Task: estimate the r2SCAN+rVV10 result for originally adsorbate-free amorphous HfO₂ following an uptake of 7.5 HF per nm² (surface unit cell of 1.20 nm²) (remark: a rebuilt layer, which a real surface needn't reach; one patch of a glass that a learned potential made).
Answer: mean net Bader charge before modification, lifted surface O atoms bonded to 2 added H atoms -1.31 e, mean Bader charge after the modification, lifted surface O bonded to 2 H of the added atoms -1.24 e, average length on the unmodified surface of the back bonds to Hf that stay intact, for surface O later lifted and bonded to 2 added H 2.027 angstrom and O–Hf bond length following modification, averaged over the intact back bonds of raised surface O bonded to 2 added H 2.275 angstrom